crystal; symmetry; case; lab value; functional; result
Bi7Ru16VO48; P-31m; -; -; DFT-r2SCAN; "volumetric mass density 7.30 g/cm^3; formation energy with respect to competing phases 69 meV per atom; cohesive energy 4.78 eV/atom; total DOS at the Fermi energy 0.22 per eV per atom"
NaPt3Si2 (sodium platinum silicide); Imma; -; -; DFT-r2SCAN; "volumetric mass density 11.10 g/cm^3; cohesive energy 5.30 eV/atom; total DOS at the Fermi energy 0.393 per eV per atom"
Hf-Rh-Bi compound HfRhBi; F-43m; -; -; DFT-r2SCAN; "volumetric mass density 12.59 g/cm^3; formation energy with respect to competing phases -98 meV per atom; cohesive energy 5.45 eV/atom"
Pd6SbSnTe; I4mm; -; -; DFT-r2SCAN; "volumetric mass density 9.89 g/cm^3; formation energy with respect to competing phases 32 meV per atom; cohesive energy 4.06 eV/atom; total DOS at the Fermi energy 0.30 per eV per atom"
NaCu2S2; P-3m1; -; -; DFT-r2SCAN; "volumetric mass density 4.19 g/cm^3; formation energy with respect to competing phases -12 meV per atom; cohesive energy 3.60 eV/atom; total DOS at the Fermi energy 0.64 per eV per atom"
Ba3ZnB5O10(PO4); Pmn21; -; -; DFT-r2SCAN; "volumetric mass density 4.32 g/cm^3; formation energy with respect to competing phases -12 meV per atom; cohesive energy 6.23 eV/atom"
GeLu2O5; C2/c; -; -; DFT-r2SCAN; "volumetric mass density 7.73 g/cm^3; cohesive energy 6.48 eV/atom"
Sc2(SeO3)3; P63/m; -; -; r2SCAN+rVV10; "volumetric mass density 3.68 g/cm^3; formation energy with respect to competing phases -16 meV per atom; cohesive energy 4.99 eV/atom"
Sn4As3 (tin arsenide); R-3m; -; -; DFT-r2SCAN; "volumetric mass density 6.53 g/cm^3; formation energy with respect to competing phases 14 meV per atom; cohesive energy 3.15 eV/atom; total DOS at the Fermi energy 0.28 per eV per atom"
CeMg2Rh; Cmcm; -; -; DFT-r2SCAN; "volumetric mass density 5.42 g/cm^3; formation energy with respect to competing phases 14 meV per atom; cohesive energy 3.65 eV/atom; total DOS at the Fermi energy 0.95 per eV per atom"
Sc-Cu-Zn compound ScCu2Zn9; I4_1/amd; -; -; DFT-r2SCAN; "volumetric mass density 7.34 g/cm^3; formation energy with respect to competing phases 3 meV per atom; cohesive energy 2.29 eV/atom; total DOS at the Fermi energy 0.24 per eV per atom"
GaO6SbSr2; I4/m; -; density 6.22 g/cm³ (tetragonal); r2SCAN+rVV10; "volumetric mass density 6.36 g/cm^3; formation energy with respect to competing phases -37 meV per atom; cohesive energy 5.23 eV/atom"
LiInCr4S8 (lithium indium chromium sulfide); F-43m; -; -; r2SCAN+U; "volumetric mass density 3.66 g/cm^3; formation energy with respect to competing phases -39 meV per atom"
LiPr2NbO6 (lithium praseodymium niobium oxide); P2_1/c; -; -; DFT-r2SCAN; "volumetric mass density 6.25 g/cm^3; formation energy with respect to competing phases -3 meV per atom"
HfS (hafnium sulfide); Fm-3m; no spin; -; DFT-r2SCAN; "volumetric mass density 10.25 g/cm^3; cohesive energy 5.90 eV/atom; total DOS at the Fermi energy 0.579 per eV per atom"
telluronevskite (Bi3Se2Te); -; -; -; r2SCAN+rVV10; "volumetric mass density 7.96 g/cm^3; formation energy with respect to competing phases 3 meV per atom; cohesive energy 2.89 eV/atom; total DOS at the Fermi energy 0.05 per eV per atom"
xanthiosite (As2Ni3O8); P2_1/c; -; density 5.2 g/cm³ (xanthiosite); r2SCAN+U; "volumetric mass density 5.35 g/cm^3; formation energy with respect to competing phases -23 meV per atom"
Cu2SSe2Zr; C2/m; -; -; DFT-r2SCAN; "volumetric mass density 5.50 g/cm^3; formation energy with respect to competing phases -5 meV per atom; cohesive energy 4.52 eV/atom"
O28RhSi8Ti7; C2; -; -; r2SCAN+U; "volumetric mass density 3.80 g/cm^3; formation energy with respect to competing phases 111 meV per atom"
La-Ir-Cd compound La3IrCd3; R-3; -; -; DFT-r2SCAN; "volumetric mass density 7.94 g/cm^3; formation energy with respect to competing phases 28 meV per atom; cohesive energy 3.68 eV/atom; total DOS at the Fermi energy 0.64 per eV per atom"
ILa4S3; P6_3/mmc; -; -; DFT-r2SCAN; "volumetric mass density 5.84 g/cm^3; formation energy with respect to competing phases 18 meV per atom; cohesive energy 5.37 eV/atom; total DOS at the Fermi energy 0.71 per eV per atom"
N4OZr4; C2/m; -; -; DFT-r2SCAN; "volumetric mass density 6.09 g/cm^3; cohesive energy 7.00 eV/atom; total DOS at the Fermi energy 0.284 per eV per atom"
Cd2Se3TeZn2; C2; -; -; r2SCAN+rVV10; "volumetric mass density 5.62 g/cm^3; formation energy with respect to competing phases 25 meV per atom; cohesive energy 2.78 eV/atom"
Rb2KYF6 (rubidium potassium yttrium fluoride); P2_1/c; -; -; DFT-r2SCAN; "volumetric mass density 3.47 g/cm^3; formation energy with respect to competing phases 5 meV per atom; cohesive energy 4.75 eV/atom"
Cu16Cd8Sn7GeTe32; I-42m; -; -; r2SCAN+rVV10; "volumetric mass density 6.04 g/cm^3; formation energy with respect to competing phases 14 meV per atom; cohesive energy 3.11 eV/atom"
Hf36Sn18GeP17; P-3m1; -; -; DFT-r2SCAN; "volumetric mass density 10.28 g/cm^3; formation energy with respect to competing phases 59 meV per atom; cohesive energy 5.72 eV/atom; total DOS at the Fermi energy 0.68 per eV per atom"
Zn2FeCr3O8 (zinc iron chromium oxide); R-3m; -; -; DFT-r2SCAN; "volumetric mass density 5.38 g/cm^3; formation energy with respect to competing phases 7 meV per atom; cohesive energy 5.03 eV/atom"
galena (PbS); Fm-3m; -; density 7.6 g/cm³ (cubic, 298 K), cohesive energy 574.2 kJ/mol (298.15 K, atomisation enthalpy at 298 K); r2SCAN+rVV10; "volumetric mass density 7.58 g/cm^3; cohesive energy 3.76 eV/atom"
Ta-Ir compound Ta4Ir; I4/m; -; -; DFT-r2SCAN; "volumetric mass density 17.79 g/cm^3; formation energy with respect to competing phases 94 meV per atom; cohesive energy 8.13 eV/atom; total DOS at the Fermi energy 0.55 per eV per atom"
Ca-Cu-Ga compound CaCu2Ga2; P4/nmm; -; -; DFT-r2SCAN; "volumetric mass density 5.85 g/cm^3; formation energy with respect to competing phases 22 meV per atom; cohesive energy 3.45 eV/atom; total DOS at the Fermi energy 0.43 per eV per atom"
ordered Mg0.6Hg0.4S; I-4m2; -; -; r2SCAN+rVV10; "volumetric mass density 4.46 g/cm^3; formation energy with respect to competing phases 57 meV per atom; cohesive energy 3.28 eV/atom"
EuGe2-type CaSi2; P-3m1; -; CaSi2 (C12, R-3m): density 2.5 g/cm³; r2SCAN+rVV10; "volumetric mass density 2.51 g/cm^3; formation energy with respect to competing phases 17 meV per atom; cohesive energy 4.38 eV/atom; total DOS at the Fermi energy 0.16 per eV per atom"